Computed values

crystal	space group	system	theory	static dielectric constant
MgZnCd2Te4	Amm2, No. 38	-	DFT (r2SCAN)	9.9
Cs2Cd2F4BrCl	I4mm, No. 107	using the Rb2Cd2F4BrCl cell parameters	DFT (PBEsol)	5.5